First-principles data

Crystal, Symmetry, Method, Direct contribution to the absorption coefficient at 589 nm [per μm], η_max of an ideal 0.5 μm thick solar cell (direct transitions only) [%]
cubic Cs₂PoI₆, "Fm3̄m, No. 225", r2SCAN+rVV10 shifted to the HSE06 gap, 0.00, 11.1
cubic NbRuAs, "F4̄3m, No. 216", r2SCAN shifted to the HSE06 gap, 0.00, 4.3
ZrNiPb half-Heusler, -, r2SCAN shifted to the HSE06 gap with spin–orbit coupling, 46, 6.9
cubic Y₂SnS₄, "Fd3̄m, No. 227", r2SCAN+rVV10 shifted to the HSE06 gap, 21, 20.7
cubic CsPaSe₃, "Pm3̄m, No. 221", r2SCAN shifted to the HSE06 gap with spin–orbit coupling, 21, 32.9
cubic Ra₂TaMoO₆, "Fm3̄m, No. 225", r2SCAN+U shifted to the HSE06 gap, 0.00, 2.5
cubic ZnNiCr₄S₈, "F4̄3m, No. 216", r2SCAN shifted to the HSE06 gap, 21, 18.8
cubic Y₂ZnSe₄, "Fd3̄m, No. 227", r2SCAN+rVV10 shifted to the HSE06 gap, 0.47, 16.2
cubic KEuFeH₆, "F4̄3m, No. 216", r2SCAN shifted to the HSE06 gap, 0.00, 11.2
cubic TlHg₂UBr₆, "Fm3̄m, No. 225", r2SCAN+U shifted to the HSE06 gap, 0.49, 18.9
cubic Rb₄SrPu₃O₁₂, "Im3̄m, No. 229", r2SCAN shifted to the HSE06 gap, 0.00, 15.9
ScMgIrSn, F-43m, r2SCAN shifted to the HSE06 gap, 35, 21.0
Sr6PaO8, Fm-3m, r2SCAN shifted to the HSE06 gap, 5.5, 32.9
cubic Ra₂AcOsO₆, "Fm3̄m, No. 225", r2SCAN shifted to the HSE06 gap, 0.00, 5.1
spinel cobalt ferrite, -, r2SCAN+U shifted to the HSE06 gap, 0.00, 5.5
cubic cesium hexachlororuthenate(IV), "Fm3̄m, No. 225", r2SCAN+rVV10 shifted to the HSE06 gap, 0.051, 10.4
cubic FrK₂As, "Fm3̄m, No. 225", r2SCAN+rVV10 shifted to the HSE06 gap, 14, 31.5
antifluorite lithium polonide, -, r2SCAN+rVV10 shifted to the HSE06 gap, 0.00, 8.2
cubic LiHfRhSn, "F4̄3m, No. 216", r2SCAN shifted to the HSE06 gap, 0.00, 11.7
cubic NiRhF₆, "Fm3̄m, No. 225", r2SCAN+U shifted to the HSE06 gap, 1.2, 7.0
pyrochlore Y₂Mn₂O₇, -, r2SCAN+U shifted to the HSE06 gap, 0.00, 8.6
Rb2CoPdCl6, R-3m, r2SCAN+U shifted to the HSE06 gap, 0.00, 3.9
(NH4)2TeBr6, Fm-3m, r2SCAN+rVV10 shifted to the HSE06 gap, 0.00, 7.6
cubic cesium hexabromotungstate(IV), "Fm3̄m, No. 225", r2SCAN+U+rVV10 shifted to the HSE06 gap, 4.3, 19.7
cubic AgAl₅S₈, "F4̄3m, No. 216", r2SCAN shifted to the HSE06 gap, 0.00, 9.8
Ag3InTiSe4, P-43m, r2SCAN+rVV10 shifted to the HSE06 gap, 0.00, 11.7
cubic Cs₂HgMnCl₆, "Fm3̄m, No. 225", r2SCAN+U+rVV10 shifted to the HSE06 gap, 0.13, 6.5
NaRa2NpO6, Fm-3m, r2SCAN shifted to the HSE06 gap with spin–orbit coupling, 0.00, 4.6
Na2HgI4, Fd-3m, r2SCAN shifted to the HSE06 gap with spin–orbit coupling, 1.9, 21.5
cubic TiIrZnAl, "F4̄3m, No. 216", r2SCAN shifted to the HSE06 gap, 61, 12.1
Cs2AgAsI6, Fm-3m, r2SCAN+rVV10 shifted to the HSE06 gap, 20, 8.6
cubic Sr₂LuFeO₆, "Fm3̄m, No. 225", r2SCAN+U shifted to the HSE06 gap, 0.00, 7.9